First-principles data

crystal; space group; method; result
Cs₂Hg₃Ge₂S₈; P1̄; r2SCAN+rVV10; "density-of-states mass of the electrons 0.37 mₑ; electron mass in the lightest direction 0.24 mₑ; electron mass in the heaviest direction 0.60 mₑ; electrons' distance to the next band at their edge 0.51 eV; density-of-states mass of the holes 2.37 mₑ; hole mass in the lightest direction 0.78 mₑ"
hafnium nitride iodide (HfNI); Pmmn; DFT (r2SCAN); "density-of-states mass of the electrons 1.23 mₑ; electron mass in the lightest direction 0.29 mₑ; electrons' distance to the next band at their edge 1.68 eV; density-of-states mass of the holes 0.67 mₑ; hole mass in the lightest direction 0.18 mₑ; hole mass in the heaviest direction 1.72 mₑ"